CoRuCuAl2 in P4mm (+3.6% shear strain between [001] and [100]) was studied in DFT-HSE06, where its density of states within about 0.2 eV of the Fermi level equals 0.483 states/eV per atom.

GeSnS2Te2 in P-3m1 was studied in DFT (LDA) (remark: doubtful), where its density of states within about 0.2 eV of the Fermi level equals 0.477 states/eV per atom.

Within DFT-r2SCAN, Ti3Sn in Pm-3m (strained +3.38% in shear between [110] and [001]) is found to have a density of states within about 0.2 eV of the Fermi level of 1.233 states/eV per atom, an energy relative to the unstrained cell of 6.282 meV/atom and a shear stress of 3.284 GPa.

CrB-type NbB in Cmcm was studied in DFT-PBEsol, where its density of states within about 0.2 eV of the Fermi level equals 0.239 states/eV per atom and its mean Fermi velocity equals 5.956 10⁵ m/s.

Within vdW-DF2, Hg2Pt2Ga in Immm is found to have a density of states within about 0.2 eV of the Fermi level of 0.351 states/eV per atom.

Within M06-SX, TaSb in P213 is found to have a density of states within about 0.2 eV of the Fermi level of 0.367 states/eV per atom.

Within mBEEF, W2Co3Cu in R-3m is found to have a density of states within about 0.2 eV of the Fermi level of 0.839 states/eV per atom, a spin polarisation near the Fermi level of -2.00 % and a largest spin moment on one atom of 1.716 μB.

Within optB88-vdW, BaNbP2 in R-3m is found to have a density of states within about 0.2 eV of the Fermi level of 0.643 states/eV per atom and a mean Fermi velocity of 3.631 10⁵ m/s.